Pt6Ge3Si (Amm2), (010) surface, 3.5 Å film; HSE06; calculated smallest direct gap: 0.439 eV
Sn3Ge2Si3 (P3m1), neutral Si-on-Ge antisite (next to 4 Si), 32-atom cell; LDA; calculated gap between filled and empty levels: 0.000 eV
HfCuTlS3(110) surface (Cmcm, no. 63), 7.1 Å slab; HSE06; mean distance to the nearest neighbour: 2.423 Å; distance between the film's outermost nuclei: 6.113 Å; shortest distance between two atoms: 2.208 Å
AlScGe, (100)-oriented film, approximately 8 Å thick, indexed in the ordered unit cell, with Tl on the outermost Al sites; PBEsol; mean distance to the nearest neighbour: 2.638 Å; height between the outermost atoms: 6.901 Å; distance from a replaced site to the nearest atom of the rest of the film: 2.731 Å
tetragonal PbTiO3 (P4mm), H substituting for O (1-fold site), 1 in 18; HSE06 (remark: doubtful: it relaxed to a cell whose proportions differ from the given one's by over 8%); substitution energy: 4.37 eV
Al4GaP4As (R3m, no. 160); LDA; calculated widest gap near the Fermi level: 1.333 eV; calculated gap between filled and empty levels: 1.333 eV
CuNaRbP (P21/m, no. 11); MACE-MPA-0 (machine-learned potential); bulk modulus: 18 GPa
MoTi2Ge2Si4 (C222, no. 21); HSE06; calculated band gap: 0.00 eV